Simulation summary

When the (10-10) CaZnSnP2 surface [P63mc, no. 186] is calculated with r2SCAN+rVV10, the surface formation energy is 0.87 J/m2.

We ran Meep, on r2SCAN with the gap of HSE06 on Sc3HfRh4SbTe3 [P-42m, no. 111] and found that its WGP ER (λ = 365 nm) is 41.9 dB and its transmission of the wire grid at 365 nm is 62 %.